{"compound": "monoclinic HfGeO4", "space_group": "Pc, no. 7", "method": "SevenNet-0 (machine-learned potential)", "enthalpy of formation [eV/atom]": -2.59}
{"compound": "orthorhombic WAu5Pd2", "space_group": "Fmmm, no. 69", "method": "r²SCAN", "remark": "doubtful: it includes the strain energy of another functional's geometry", "enthalpy of formation [eV/atom]": 0.17}
{"compound": "triclinic PdPtNi2Si4", "space_group": "P1, no. 1", "system": "P1 order with 33% unlike pairs", "method": "optB88-vdW", "remark": "doubtful: it includes the strain energy of another functional's geometry", "enthalpy of formation [eV/atom]": -0.46}
{"compound": "orthorhombic NbWHf2Te8", "space_group": "Pmm2, no. 25", "method": "PET-OMat-S (machine-learned potential)", "remark": "doubtful: it includes the strain energy of another functional's geometry", "enthalpy of formation [eV/atom]": -0.45}
{"compound": "PtPdAgGa", "space_group": "P4mm", "method": "r2SCAN+SOC", "enthalpy of formation [eV/atom]": -0.42}
{"compound": "monoclinic InSb2Se4", "space_group": "Cm, no. 8", "system": "Cm order", "method": "OFR2", "remark": "doubtful: it includes the strain energy of another functional's geometry", "enthalpy of formation [eV/atom]": -0.31}
{"compound": "hexagonal VRu3", "space_group": "P63/mmc, no. 194", "method": "mBEEF", "remark": "doubtful: it includes the strain energy of another functional's geometry", "enthalpy of formation [eV/atom]": -0.14}
{"compound": "hexagonal SnTe", "space_group": "P63/mmc, no. 194", "method": "RPA@r2SCAN", "enthalpy of formation [eV/atom]": -0.20, "experiment": "SnTe (NaCl structure (B1), Fm-3m): formation enthalpy = -0.317 eV/atom (298 K)"}
{"compound": "TiSSe", "space_group": "Pc", "method": "LAK", "remark": "doubtful: it includes the strain energy of another functional's geometry", "enthalpy of formation [eV/atom]": -1.15}
{"compound": "84R-SiC", "method": "r2SCAN+SOC", "enthalpy of formation [eV/atom]": -0.36, "experiment": "SiC (phase not stated): formation enthalpy = -65.3 kJ/mol (298 K)"}
{"compound": "tetragonal Sc4Au3Zn", "space_group": "P4/mmm, no. 123", "method": "MACE-MPA-0 (machine-learned potential)", "enthalpy of formation [eV/atom]": -0.70}
{"compound": "trigonal V2S3Se", "space_group": "P3m1, no. 156", "method": "r2SCAN+D3(BJ)", "enthalpy of formation [eV/atom]": -1.03}